Calculated properties

crystal & symmetry & system & functional & result \\
\hline
tetragonal Cu$_4$CdZnSn$_2$S$_8$ & P$\bar{4}$2m, No. 111 & - & Boltzmann equation in r2SCAN & average lattice thermal conductivity at 300 K from the Boltzmann transport equation with r2SCAN 6.94 W/(m K); minimum principal component of κ$_{ph}$(300 K) from the BTE at the r²SCAN level 5.97 W/(m K); max-to-min anisotropy ratio of the phonon thermal conductivity at 300 K from r²SCAN BTE calculations 1.24; mean phonon Γ/ω at 300 K (r2SCAN BTE) 2.03 %; relative coherence contribution to the lattice thermal conductivity at 300 K (BTE, r2SCAN) 3.18 % \\
orthorhombic Y$_3$Ge$_4$ & Cmcm, No. 63 & (021) slab & r2SCAN meta-GGA & surface energy per unit area 1.0 J/m² \\